{"compound": "film of Ga2Se3(010) (Cc) on C(110) (Fd-3m), coincidence cell 2", "method": "r2SCAN+rVV10", "shortest distance across the interface [angstrom]": 2.01}
{"compound": "Li2ZrF6(10-10) (P-31m)/HfO2(110) (Pca21) stack", "method": "r2SCAN+rVV10 with HSE06 band edges", "valence band offset of Li2ZrF6 with respect to HfO2 [eV]": -3.94, "conduction band offset of Li2ZrF6 with respect to HfO2 [eV]": -1.00}
{"compound": "Im-3m Nb(111) on Pnma PbBr2(001)", "method": "r2SCAN+rVV10", "shortest distance across the interface [angstrom]": 2.69, "interface dipole Δ [eV]": 0.0456}
{"compound": "GaAs0.5Sb0.5/Al0.25Ga0.75As0.125Sb0.875 grown on InAs(001)", "method": "HSE06 with spin–orbit coupling", "conduction band offset of Al0.25Ga0.75As0.125Sb0.875 with respect to GaAs0.5Sb0.5 [eV]": 0.515, "valence band offset of GaAs0.5Sb0.5 with respect to Al0.25Ga0.75As0.125Sb0.875 [eV]": 0.0279, "theoretical energy gap of GaAs0.5Sb0.5 [eV]": 0.299, "theoretical energy gap of Al0.25Ga0.75As0.125Sb0.875 [eV]": 0.842}
{"compound": "vertical WSeS/GeSe heterostructure of monolayers", "method": "r2SCAN+rVV10", "interlayer binding energy [meV/Å^2]": 19.6, "d_int [angstrom]": 3.28, "interface dipole Δ [eV]": 0.0204}
{"compound": "film of GdScO3(001) (Pnma) on BaSnO3(110) (Pm-3m)", "method": "r2SCAN+rVV10", "ideal work of separation [J m-2]": 3.16, "shortest distance across the interface [angstrom]": 2.06, "interface dipole Δ [eV]": -0.336}
{"compound": "MoRe electrode on amorphous HfO2", "method": "DFT (r2SCAN)", "remark": "a learned potential made the glass; this method failed a lab check: effective work function on HfO₂", "effective work function [eV]": 3.90}
{"compound": "film of ScAl3(110) (Pm-3m) on Ca2SiO4(100) (Pnma)", "method": "r2SCAN+rVV10", "remark": "this method failed a lab check: work of separation", "ideal work of separation [J m-2]": 1.10}
{"compound": "CrGeTe3(0001) (R-3)/ZrSe2(0001) (P-3m1) stack", "method": "r2SCAN+rVV10 with HSE06 band edges", "valence band offset of CrGeTe3 with respect to ZrSe2 [eV]": 0.318}
{"compound": "Mo2C(111) (Pbcn) on top of RbBr(100) (Fm-3m)", "method": "r2SCAN+rVV10 with HSE06 band edges", "remark": "this method failed a lab check: a barrier's change between two metals on one substrate", "n-type SBH [eV]": 1.01, "p-type SBH [eV]": 4.35}
{"compound": "film of Lu(10-10) (P63/mmc) on SrTiO3(100) (Pm-3m)", "method": "r2SCAN+rVV10", "shortest distance across the interface [angstrom]": 2.22, "interface dipole Δ [eV]": -0.225}
{"compound": "film of Sb(01-15) (R-3m) on Ir2Si(001) (Pnma)", "method": "r2SCAN+rVV10", "ideal work of separation [J m-2]": 2.13, "shortest distance across the interface [angstrom]": 2.59, "ΔΦ (Sb relative to Ir2Si) [eV]": -0.928}
{"compound": "Hf on Si(001)", "method": "DFT (r2SCAN)", "γ_int [J m-2]": -1.10}
{"compound": "film of LaNbO4(22-1) (C2/c) on RbLuS2(0001) (R-3m)", "method": "r2SCAN+rVV10", "ideal work of separation [J m-2]": 0.226, "shortest distance across the interface [angstrom]": 2.91, "interface dipole Δ [eV]": 1.29}
{"compound": "film of Ru(10-11) (P63/mmc) on Ag3Sn(100) (Pmmn)", "method": "r2SCAN+rVV10", "ideal work of separation [J m-2]": 3.21, "shortest distance across the interface [angstrom]": 2.63, "ΔΦ (Ru relative to Ag3Sn) [eV]": 0.409}
{"compound": "film of TaSb2(20-1) (C2/m) on Zn2SnO4(010) (Imma) [spinel (110)]", "method": "r2SCAN+rVV10", "remark": "this method failed a lab check: work of separation", "ideal work of separation [J m-2]": 1.29}
{"compound": "P-4m2 Ga2AsP(001) [zincblende (100)] on Fm-3m LuN(100), fit 2", "method": "r2SCAN+rVV10 with HSE06 band edges", "valence band offset of Ga2AsP with respect to LuN [eV]": 0.711, "conduction band offset of Ga2AsP with respect to LuN [eV]": 1.41}
{"compound": "film of ScNi2(100) (Fd-3m) on InBr(010) (Cmcm)", "method": "r2SCAN+rVV10", "shortest distance across the interface [angstrom]": 2.46, "interface dipole Δ [eV]": -0.426}
{"compound": "Pnma TiSi(210) on P21/c TaON(100)", "method": "r2SCAN+rVV10", "remark": "this method failed a lab check: work of separation", "ideal work of separation [J m-2]": 1.77}
{"compound": "Au3Ir on amorphous HfSiO4", "method": "r2SCAN with HSE06 band edges", "remark": "a learned potential made the glass; doubtful", "p-type SBH [eV]": 3.64}
{"compound": "film of Ge(110) (Fd-3m) on Ca3SnO(110) (Pm-3m)", "method": "r2SCAN+rVV10", "ideal work of separation [J m-2]": 1.63, "shortest distance across the interface [angstrom]": 2.57, "interface dipole Δ [eV]": 2.48}
{"compound": "GaTa", "space_group": "#63", "method": "DFT (r2SCAN)", "magnetization M [μB per atom]": 0.0}
{"compound": "Cu(001)/SnO2(110)", "method": "r2SCAN+rVV10", "metal–substrate distance [angstrom]": 1.48}
{"compound": "Pn-3m Cu2O(111) on Imma Zn2SnO4(101) [spinel (111)], fit 2", "method": "r2SCAN+rVV10", "ideal work of separation [J m-2]": 1.56, "shortest distance across the interface [angstrom]": 1.93, "interface dipole Δ [eV]": 1.23}